First-principles data

TiWO$_4$ (space group Cmmm, #65), under biaxial strain of +1% in the (010) plane | DFT (r2SCAN) | maximum first-shell bond length around oxygen: 2.020 Å | lattice strain Δd/d$_0$ of the (010) planes: -0.441 %
ferroelectric orthorhombic hafnium oxide, -0.8% strain applied along the [010] axis | DFT (PBEsol) | maximum first-shell bond length around oxygen: 2.218 Å | mean transverse strain ε$_{trans}$: 0.227 %
Ta$_2$LuYO$_8$ (space group P2, #3), under biaxial strain of +1% in the (001) plane | DFT (PBEsol) | maximum first-shell bond length around oxygen: 1.994 Å | lattice strain Δd/d$_0$ of the (001) planes: -0.639 %
ordered Ba$_{0.5}$Sr$_{0.5}$TaO$_3$ (space group Amm2, #38) | DFT (PBE) | maximum first-shell bond length around oxygen: 2.114 Å
Zr$_2$PbSrO$_6$ (space group Pmm2, #25), under biaxial strain of -0.8% in the (010) plane | DFT (PBE) | maximum first-shell bond length around oxygen: 2.146 Å | lattice strain Δd/d$_0$ of the (010) planes: 0.533 %
ordered Ge$_{0.25}$Si$_{0.75}$O$_2$ (space group P321, #150), under biaxial strain of +2% in the (0001) plane, other dimensions fixed | DFT (PBEsol) (remark: doubtful) | maximum first-shell bond length around oxygen: 1.757 Å
VMnO$_4$ (space group P2$_1$/c, #14), under biaxial strain of +0.8% in the (010) plane | DFT (PBE) | maximum first-shell bond length around oxygen: 1.984 Å | lattice strain Δd/d$_0$ of the (010) planes: -1.099 %
AlAuSb4O12 (space group P2/m), -0.8% biaxial strain in the (010) plane | DFT (PBE) | maximum first-shell bond length around oxygen: 2.224 Å | lattice strain Δd/d$_0$ of the (010) planes: 0.748 %
NbLaBa$_2$O$_6$ (space group C2/m, #12), under biaxial strain of -1% in the (001) plane | DFT (PBEsol) | maximum first-shell bond length around oxygen: 1.997 Å | lattice strain Δd/d$_0$ of the (001) planes: 1.043 %
Y2ZrO5 (space group Pnma), +2% uniaxial strain along [001] | DFT (PBEsol) | maximum first-shell bond length around oxygen: 2.389 Å | mean transverse strain ε$_{trans}$: -0.513 %
Ti$_2$ZrBa$_3$O$_9$ (space group Pmm2, #25), pressure: 10 GPa | DFT (PBEsol) | maximum first-shell bond length around oxygen: 2.092 Å | relative change in volume ΔV/V$_0$: -5.755 %
Sc$_2$MgGeO$_6$ (space group P2$_1$/c, #14), pressure: 5 GPa | DFT (r2SCAN) | maximum first-shell bond length around oxygen: 2.309 Å | relative change in volume ΔV/V$_0$: -2.552 %
monoclinic titanium monoxide (space group C2/m, #12), under biaxial strain of -2% in the (001) plane | DFT (PBE) | maximum first-shell bond length around oxygen: 2.155 Å | lattice strain Δd/d$_0$ of the (001) planes: 1.552 %
MoCr3O8 (space group Cmmm), at 1.5 GPa | DFT (PBE) | maximum first-shell bond length around oxygen: 1.979 Å | relative change in volume ΔV/V$_0$: -0.692 %
Al8O8TeSe3 (space group C2/m), at 5 GPa | DFT (PBEsol) | maximum first-shell bond length around oxygen: 1.914 Å | relative change in volume ΔV/V$_0$: -3.706 %
In$_2$Cu$_3$ScO$_6$ (space group C2/m, #12), under biaxial strain of +1.6% in the (001) plane | DFT (PBEsol) | maximum first-shell bond length around oxygen: 1.819 Å | lattice strain Δd/d$_0$ of the (001) planes: -1.052 %